Computed values

Within r2SCAN meta-GGA, the (102) face of NaVS2 (#122) is found to have a γ_surf of 0.50 J m-2.
Within r2SCAN meta-GGA, the (10-11) surface of Co2BeB (P-6m2) is found to have a γ_surf of 2.34 J m-2.
The (10-10) face of Ti3Mn2Si3 (#193) was studied in r2SCAN meta-GGA, where its γ_surf equals 2.28 J m-2.
The (0001) face of ScMgCBr (#186) was studied in r2SCAN meta-GGA (remark: may be polar), where its γ_surf equals 0.55 J m-2.
The (101) surface of Sc3Hf2Co2Pd4In2Sb3 (I-4m2) was studied in r2SCAN+rVV10, where its γ_surf equals 1.63 J m-2.
The (10-17) face of Ba3Mn2As2Te2 (#166) was studied in r2SCAN+rVV10, where its γ_surf equals 0.41 J m-2.
The (111) face of Sc12Ni5In (#71) (no spin) was studied in r2SCAN meta-GGA, where its γ_surf equals 1.45 J m-2.
Within r2SCAN+rVV10, the (210) face of Mn2TiGe (#225) is found to have a γ_surf of 1.84 J m-2.
Within r2SCAN meta-GGA, the (10-13) face of FeRu3 (#194) is found to have a γ_surf of 2.82 J m-2.
Within r2SCAN meta-GGA, the (11-23) surface of MnCo2Ga5 (R-3m) is found to have a γ_surf of 1.19 J m-2.
Within r2SCAN meta-GGA, the (01-15) face of GaCl3 (#167) is found to have a γ_surf of 0.01 J m-2.
The (10-12) face of Tl6Se2S (#147) was studied in r2SCAN+rVV10, where its γ_surf equals 0.32 J m-2.
The (012) face of cyclododecasulfur (S) was studied in r2SCAN+D4, where its γ_surf equals 0.12 J m-2.
The (110) face of Mn4ZnGa3 (#123) was studied in r2SCAN meta-GGA, where its γ_surf equals 1.38 J m-2.
Within DFT (PBEsol), the (110) face of Nb2Fe (#139) is found to have a γ_surf of 2.46 J m-2.
The (111) face of Cu3Au-type MnPt3 was studied in r2SCAN meta-GGA, where its γ_surf equals 1.79 J m-2.
Within r2SCAN+U, the (01-15) face of HgNi6O7 (#164) (remark: may be polar) is found to have a γ_surf of 1.09 J m-2.
Within r2SCAN meta-GGA, the (001) face of Ag2CdSiSeS3 (#8) (remark: may be polar) is found to have a γ_surf of 0.96 J m-2.
The (210) surface of Fe3CoAl4 (Cmmm) was studied in r2SCAN meta-GGA, where its γ_surf equals 2.12 J m-2.
Within r2SCAN meta-GGA, the (102) face of Hf2Ni9Ge (#123) (no spin) is found to have a γ_surf of 2.59 J m-2.
The (103) face of Ni4Pd (#139) was studied in r2SCAN+rVV10, where its γ_surf equals 2.34 J m-2.
Within r2SCAN+rVV10, the (10-2) face of AgSbSe (#14) is found to have a γ_surf of 0.32 J m-2.
The (100) face of Pt2MoO7 (#5) was studied in r2SCAN meta-GGA, where its γ_surf equals 0.59 J m-2.
Within r2SCAN meta-GGA, the (100) face of Sr3SiO5 (#130) is found to have a γ_surf of 1.03 J m-2.
The (211) face of pyrite-type CoTe2 was studied in r2SCAN+rVV10, where its γ_surf equals 0.76 J m-2.
The (20-1) face of Hf5TiN5 (#12) was studied in r2SCAN meta-GGA, where its γ_surf equals 1.67 J m-2.
Within r2SCAN meta-GGA, the (01-12) surface of Sr2Th4H13 (P3m1) is found to have a γ_surf of 0.84 J m-2.
Within r2SCAN meta-GGA, the (311) face of ordered K0.5Na0.5TcO3 (#225) is found to have a γ_surf of 0.92 J m-2.
The (101) face of BaMnO2 (#122) was studied in r2SCAN meta-GGA (remark: may be polar), where its γ_surf equals 0.77 J m-2.
The (011) face of Mn3O2Te (#72) was studied in r2SCAN meta-GGA, where its γ_surf equals 0.16 J m-2.
Within r2SCAN+rVV10, the (111) face of chalcopyrite ZnGeSb2 (remark: may be polar) is found to have a γ_surf of 0.76 J m-2.
The (110) face of MnFeSi2 (#4) was studied in r2SCAN meta-GGA, where its γ_surf equals 1.84 J m-2.